Calculations on the antiphase boundary on (0 0 1) with displacement vector 1/2[1 -1 0] in L12 Al3Sc with RPBE (remark: not checked against measurements) yield an APB formation energy per unit area of 0.285 J/m^2.
With r2SCAN, we obtain for the Al-rich (1 1 1) antiphase boundary with displacement vector 1/2[1 -1 1] in CsCl-type RuAl (remark: not checked against measurements) an anti-phase boundary energy with μ_Al set to that of elemental aluminum of -0.190 J/m^2.
With r2SCAN, we obtain for the Sc-rich (1 0 0) antiphase boundary with displacement vector 1/2[1 -1 1] in CsCl-type ScAl (remark: not checked against measurements) an anti-phase boundary energy with μ_Al set to that of elemental aluminum of 1.254 J/m^2.
Calculations on the Ir-rich (1 0 0) antiphase boundary with displacement vector 1/2[1 -1 1] in CsCl-type IrAl with PBEsol (remark: not checked against measurements) yield an anti-phase boundary energy with μ_Al set to that of elemental aluminum of 4.337 J/m^2.